| Crystal | Symmetry | Functional | Electronic DOS at the Fermi energy [per eV per atom] |
|---|---|---|---|
| Hf2ZrAlN | Cmcm | DFT (r2SCAN) | 0.47 |
| Rh<sub>4</sub>MgCa<sub>2</sub>Sb<sub>3</sub> | P-4m2, #115 | DFT (r2SCAN) | 0.57 |
| PtRhCaSi<sub>2</sub> | I-4m2, #119 | DFT (r2SCAN) | 0.47 |
| Au<sub>3</sub>La<sub>2</sub>Sb | Pmm2, #25 | DFT (r2SCAN) | 0.45 |
| RuMoNb<sub>14</sub> | Cmmm, #65 | DFT (r2SCAN) | 1.02 |
| Pt<sub>3</sub>Sr<sub>4</sub>Si | Pmm2, #25 | DFT (r2SCAN) | 0.39 |
| AgPt<sub>2</sub>Sr<sub>6</sub> | P-31m, #162 | DFT (r2SCAN) | 0.54 |
| Rh<sub>2</sub>CoFe | I-4m2, #119 | DFT (r2SCAN) | 0.70 |
| Ga<sub>6</sub>AuY | P4/mmm, #123 | DFT (r2SCAN) | 0.19 |
| Al<sub>3</sub>Ag<sub>6</sub>Mg | P2<sub>1</sub>/m, #11 | DFT (r2SCAN) | 0.22 |
| NiCoNb | Cmcm, #63 | DFT (r2SCAN) | 0.49 |
| Ga<sub>2</sub>Au<sub>2</sub>Mg | P6<sub>3</sub>/mmc, #194 | DFT (r2SCAN) | 0.37 |